First-principles data

We ran rev-vdW-DF2 on the dissociation of adsorbed CH₃CH₂OH into adsorbed CH₃CH₂O and H on Br-precovered Mo(110) (5.3 Br atoms per nm²) (in-plane cell area 1.12 nm²) (remark: not checked against measurements; the layer rearranges into a higher form than its reference, and a lower one may exist) and found that its reaction energy relative to isolated adsorbed species, without coadsorbate interactions is -1.22 eV.
When the reaction AlMe2(OiPr) → AlMe(OiPr)* + Me* (AlMe2(OiPr) = isopropoxodimethylaluminium) at a full inhibitor layer of (dimethylamino)trimethylsilane (bound by SiMe3(NMe2) → SiC5H14N* + ½ H2; 1.9 per nm²), less one molecule per cell, on clean Ru(0001) surface (A = 1.57 nm² per cell) is calculated with rev-vdW-DF2//r2SCAN+rVV10 (remark: not checked against measurements), the reaction energy to the adsorbed products, relative to the separated reactants is -2.50 eV.